Calculated properties

crystal & space group & expt. & functional & remark & result \\
\hline
cubic AlSb(111)B/high-temperature hexagonal BaAl2O4(0001) stack & - & - & r2SCAN+rVV10 with HSE06 band edges & - & hole barrier from AlSb into BaAl2O4 3.51 eV; electron barrier from BaAl2O4 into AlSb -0.571 eV \\
Os(0001)/monoclinic tungsten trioxide-type WO3(001) stack & - & - & r2SCAN+rVV10 with HSE06 band edges & - & n-type SBH 0.325 eV \\
tetragonal BaCu2S2 & I41/amd, tetragonal & BaCu2S2 (α, Pnma): band gap 2.3 eV & HSE & - & calculated lowest direct bandgap 2.71 eV; bandgap calculated with spin–orbit coupling (SOC) 2.69 eV \\
monoclinic Pt5Se4(001)/cubic AlAs(110) & - & - & r2SCAN+rVV10 & - & minimum interfacial distance 2.46 Å; interfacial dipole shift 0.522 eV \\
Ta deposited on ZnTe(001) & - & - & r2SCAN with HSE06 band edges & this method failed a lab check: a barrier's change between two contacts on one III–V crystal; this method failed a lab check: a barrier's change between two nitrides or other such compounds on Si or Ge & n-type SBH 1.33 eV; p-type SBH 0.633 eV \\
InxGa1−xAs (x = 0.25)/Al0.5Ga0.5As0.75Sb0.25 heterostructure on GaAs(001) & - & - & HSE06 with spin–orbit coupling & - & electron barrier from In0.25Ga0.75As into Al0.5Ga0.5As0.75Sb0.25 0.544 eV; hole barrier from In0.25Ga0.75As into Al0.5Ga0.5As0.75Sb0.25 -0.0495 eV; calculated bandgap of In0.25Ga0.75As 0.950 eV; calculated bandgap of Al0.5Ga0.5As0.75Sb0.25 1.44 eV \\
monoclinic In2Ge2O7(010)/monoclinic BiVO4(11-1) & - & - & r2SCAN+rVV10 & - & interface separation energy 1.08 J m-2; minimum interfacial distance 2.09 Å; interfacial dipole shift 0.0753 eV \\
hexagonal TaB2(10-11)/monoclinic As2Se3(010) & - & - & r2SCAN+rVV10 & this method failed a lab check: work of separation & interface separation energy 0.961 J m-2 \\
γ-Li3PO4(100)/trigonal CaMg2Bi2(10-11) stack & - & - & r2SCAN+rVV10 with HSE06 band edges & - & hole barrier from Li3PO4 into CaMg2Bi2 -5.20 eV; electron barrier from CaMg2Bi2 into Li3PO4 2.19 eV \\
K(110)/fluorite-type BaF2(111) stack & - & - & r2SCAN+rVV10 & - & separation between the metal and substrate slabs 2.66 Å \\
Gd3Si5 deposited on Si(110), with In segregation & - & - & r2SCAN with HSE06 band edges & this method failed a lab check: a barrier's change on adding atoms; 4f levels left out & n-type SBH 0.515 eV; p-type SBH 0.604 eV \\
hexagonal PtSb(10-11)/orthorhombic YF3(010) & - & - & r2SCAN+rVV10 & this method failed a lab check: work of separation & interface separation energy 0.361 J m-2 \\